Computed values

According to r2SCAN, Bi₄GaAl₃S₈ (space group P1̄) (remark: doubtful: it includes the strain energy of another functional's geometry) has a ΔE_mix vs. C2/c AlBiS₂ and C2/c GaBiS₂ of 0.587 meV atom⁻¹.